Computed values

The reaction O-H* + Hf(MeCp)2Me(OMe) → O-Hf(MeCp)2Me* + MeOH (Hf(MeCp)2Me(OMe) = methoxo(methyl)bis(methylcyclopentadienyl)hafnium) on amorphous TiO2 with 4.1×10¹⁴ OH/cm² (1.46 nm² of surface per supercell) was studied in r²SCAN+rVV10 (remark: not checked against measurements; one patch of a glass that a learned potential made), where its reaction energy (from the separated reactants to the adsorbed products) equals -1.44 eV, its reaction energy (from the separated reactants to the separated products) equals -1.13 eV and its desorption energy of the gaseous product equals 0.31 eV. Within r²SCAN ΔSCF on r²SCAN+rVV10 geometries, a C atom (bonded to H, 2 C and Co, and to Mo of the surface) of intact adsorbed CoCp2 on clean Mo(110) (θ = 0.89 nm⁻²) (remark: its lab check passed, but had no case like this; partly dissociated, with a bond stretched by over 18%) is found to have a core-level C 1s binding energy (from the Fermi level, calibrated to one measured line) of 284.49 eV. the gas-phase dissociative ionization e⁻ + Zr(OMe)3 → Zr(OMe)2 + OCH3⁺ (rearranged) + 2 e⁻ was studied in PBE0-D3(BJ)//ωB97X-D3(BJ) (remark: not checked against measurements; a ground state's spin is unsure), where its thermochemical threshold energy at 0 K equals 12.39 eV. An O atom (bonded to 3 In and 1 Zn; 3.53 Å from the defect) at interstitial H (charge -1; as a hydroxyl; nearest metals In at 2.2 Å, Zn at 2.4 Å, Zn at 2.5 Å, In at 2.5 Å and In at 2.9 Å) in a-InGaZnO (In:Ga:Zn = 5:1:6) was studied in HSE06 on r²SCAN geometries (remark: such values missed their lab check; a learned potential made the glass; metals trap two of the electrons, and in HSE06 such forms are almost never as stable as charge +1; includes a lasting rearrangement of the glass), where its quadrupole coupling C_Q of ¹⁷O equals 3.31 MHz. Within ωB97M-V//ωB97X-D3(BJ), the gas-phase dissociative electron attachment e⁻ + PH2Et → PHEt⁻ + H (remark: not checked against measurements) is found to have a thermochemical threshold energy at 0 K of 2.49 eV. Within rev-vdW-DF2, Nb5N6 [P63/mcm, no. 193] (remark: not checked against measurements) is found to have a harmonic free energy of formation at 200 °C (from solid Nb and N2 gas at 1 bar) of -1.002 eV/atom, a harmonic free energy of formation at 300 °C (from solid Nb and N2 gas at 1 bar) of -0.948 eV/atom and a harmonic free energy of formation at 400 °C (from solid Nb and N2 gas at 1 bar) of -0.896 eV/atom. The nearest metal to an H on metal at an O vacancy holding one H (charge +1) in a-InGaZnO4 cooled at a rate of 270 × 10¹² K/s was studied in r2SCAN (remark: such values missed their lab check; a learned potential made the glass; some sites include a lasting rearrangement of the glass), where its size of the quadrupole coupling C_Q of ⁶⁷Zn (mean over 8 sites where that is Zn) equals 15.7 MHz, its size of the quadrupole coupling C_Q of ⁶⁷Zn (lowest of 8 sites where that is Zn) equals 10.4 MHz, its size of the quadrupole coupling C_Q of ⁶⁷Zn (highest of 8 sites where that is Zn) equals 25.4 MHz, its scatter (1σ) of the size of the quadrupole coupling C_Q of ⁶⁷Zn (over 8 sites where that is Zn) equals 5.0 MHz, its size of the quadrupole coupling C_Q of ⁷¹Ga (mean over 14 sites where that is Ga) equals 16.7 MHz and its size of the quadrupole coupling C_Q of ⁷¹Ga (lowest of 14 sites where that is Ga) equals 4.6 MHz. Within ωB97X-D3(BJ), gaseous SiF(NH3)⁺ (singlet, cation of: amminefluorosilicon) is found to have a Hirshfeld charge on the Si atom of 0.66 e, a Hirshfeld charge on the F atom of -0.14 e and a Hirshfeld charge on the ammine ligand of 0.49 e. Within r²SCAN + T-matrix, Nb_Si in β-Si3N4 [P63/m, no. 176] (defect charge of +1) (remark: not checked against measurements; the defect's scattering is probably a little low; a weak resonance can come from the cell's size; this method makes the pure crystal's conductivity far too high) is found to have a resonant phonon-scattering frequency of 4.6 THz. Within BEEF-vdW on rescaled rev-vdW-DF2 geometries, a substitutional Sb impurity at a lattice site 5.4 Å beneath the (100) surface of Cu (remark: the same calculation in rev-vdW-DF2 missed its lab check on pure metals) is found to have a substitution energy (Sb taken from gaseous SbH3 minus 3/2 H2, Cu returned to solid Cu) of -0.86 eV. Ru2P [Pnma, no. 62] was studied in optB88-vdW//rev-vdW-DF2 (remark: not checked against measurements; has imaginary modes), where its energy of formation (from solid Ru and black phosphorus) equals -0.33 eV per atom. Within RPBE//rev-vdW-DF2, bond scission in Mo(NH)I3* to give MoI3* and NH* on a β-Mo2N(001) slab terminated by Mo and N atoms (remark: this method puts whole depositions too far uphill; the program warned about an electronic state) is found to have a reaction energy (each species adsorbed separately) of 0.65 eV. Within r²SCAN+rVV10, O3 adsorbed on bare TiN(100) (coverage 0.86 per nm², reacted: split into 3 × O (on Ti), 2 O-O bonds opened) (remark: this method missed its lab check; other products may be lower) is found to have a reactive adsorption energy from the gas (negative if exothermic) of -10.73 eV. The etch step ClF3(g) → ClF2 (near the surface, with no covalent bond to it) + F (on 1 S), where the ClF2 is held as an anion (ClF3 breaking its Cl-F bond) on monolayer WS2 (simulation box with 1.39 nm² in-plane area) was studied in r²SCAN+rVV10 (remark: charges from the smooth valence density), where its total Bader charge of the atoms that came from the gas (at the transition state) equals -0.62 e and its total Bader charge of the atoms that came from the gas (with the products adsorbed) equals -1.44 e. CH3OH(a) → CH3(a) + OH(a) on the (110) face of CsCl-prototype RuSi terminated by both Ru and Si was studied in RPBE//rev-vdW-DF2, where its activation barrier from the adsorbed reactant equals 1.33 eV and its energy of the transition state relative to the gas-phase reactant equals 1.30 eV. Within r²SCAN+rVV10, MoOF4 adsorbed on a full inhibitor layer of (dimethylamino)trimethylsilane (bound by SiMe3(NMe2) + H* → SiC3H9* + C2H7N; 2.7 per nm²) on amorphous Al2O3 with 7.2 OH per nm² (1.11 nm² cell) (remark: one patch of a glass that a learned potential made; the slab has a lower form) is found to have a shortest distance from the molecule's F to the surface's H of 1.77 Å, a shortest distance from the molecule's F to the surface's Al of 1.98 Å, a height of the precursor's Mo above the undisturbed layer's top heavy atom of -2.3 Å and a net Bader charge of the adsorbed molecule of -0.14 e.